{"compound": "TiW3", "space_group": "#123", "method": "r2SCAN", "Drude plasma energy [eV]": 7.2, "RMS Fermi speed [×10⁶ m/s]": 0.60, "ħω_ln [meV]": 17, "coupling-weighted RMS phonon energy [meV]": 21, "λ⟨(ħω)²⟩ [meV²]": 220, "energy below which phonons contribute 50% of the EPC constant λ [meV]": 18}
{"compound": "TiOsP", "space_group": "#189", "method": "PBEsol + SOC", "a-axis plasma energy [eV]": 1.7, "c-axis plasma frequency [eV]": 4.0}
{"compound": "InSb2Te4", "space_group": "#166", "method": "r2SCAN", "a-axis plasma energy [eV]": 2.8, "c-axis plasma frequency [eV]": 2.0}
{"compound": "Ag", "space_group": "#225", "method": "r2SCAN", "Drude plasma energy [eV]": 9.3, "RMS Fermi speed [×10⁶ m/s]": 1.49, "density of states at the Fermi level for both spins [per eV per atom]": 0.26, "total e–ph coupling constant": 0.14, "transport EPC parameter": 0.13, "energy below which phonons contribute 50% of the transport coupling constant λtr [meV]": 12, "experiment": "plasma energy = 9.2 eV (optical constants), electron–phonon coupling constant = 0.11 (tunnelling)"}
{"compound": "Sn5Te6", "space_group": "#166", "method": "r2SCAN", "Drude plasma energy [eV]": 2.5, "RMS Fermi speed [×10⁶ m/s]": 0.46, "density of states at the Fermi level for both spins [per eV per atom]": 0.39, "total e–ph coupling constant": 0.53, "transport EPC parameter": 0.58, "energy below which phonons contribute 50% of the transport coupling constant λtr [meV]": 7.5}
{"compound": "Sr2Mg3Pd2", "space_group": "C2/m", "method": "r2SCAN", "Drude plasma energy [eV]": 4.2, "RMS Fermi speed [×10⁶ m/s]": 0.57, "density of states at the Fermi level for both spins [per eV per atom]": 0.53, "total e–ph coupling constant": 0.27, "transport EPC parameter": 0.26, "energy below which phonons contribute 50% of the transport coupling constant λtr [meV]": 11}
{"compound": "Ba3Ga2Al3", "space_group": "#194", "method": "r2SCAN", "Drude plasma energy [eV]": 2.7, "RMS Fermi speed [×10⁶ m/s]": 0.40, "density of states at the Fermi level for both spins [per eV per atom]": 0.49, "total e–ph coupling constant": 0.61, "transport EPC parameter": 0.63, "energy below which phonons contribute 50% of the transport coupling constant λtr [meV]": 12}
{"compound": "Ti3C2O", "space_group": "#12", "method": "r2SCAN", "Drude plasma energy [eV]": 4.6, "RMS Fermi speed [×10⁶ m/s]": 0.47, "density of states at the Fermi level for both spins [per eV per atom]": 0.38, "total e–ph coupling constant": 0.38, "transport EPC parameter": 0.43, "energy below which phonons contribute 50% of the transport coupling constant λtr [meV]": 41}
{"compound": "La2NiPtP2", "space_group": "P-6m2", "method": "r2SCAN", "Drude plasma energy [eV]": 2.8, "RMS Fermi speed [×10⁶ m/s]": 0.45, "ħω_ln [meV]": 13, "coupling-weighted RMS phonon energy [meV]": 18, "λ⟨(ħω)²⟩ [meV²]": 98, "energy below which phonons contribute 50% of the EPC constant λ [meV]": 13}
{"compound": "Sc4SbTe3", "space_group": "#139", "method": "PBEsol + SOC", "Drude plasma energy [eV]": 4.2, "RMS Fermi speed [×10⁶ m/s]": 0.52, "ħω_ln [meV]": 12, "coupling-weighted RMS phonon energy [meV]": 16, "λ⟨(ħω)²⟩ [meV²]": 130, "energy below which phonons contribute 50% of the EPC constant λ [meV]": 13}
{"compound": "Pt2Sn3", "space_group": "#194", "method": "PBEsol + SOC", "Drude plasma energy [eV]": 5.1, "RMS Fermi speed [×10⁶ m/s]": 0.81, "density of states at the Fermi level for both spins [per eV per atom]": 0.32, "total e–ph coupling constant": 0.40, "transport EPC parameter": 0.39, "energy below which phonons contribute 50% of the transport coupling constant λtr [meV]": 8.6}
{"compound": "Ba3Nb2O7", "space_group": "#139", "method": "r2SCAN", "a-axis plasma energy [eV]": 4.0, "c-axis plasma frequency [eV]": 0.93}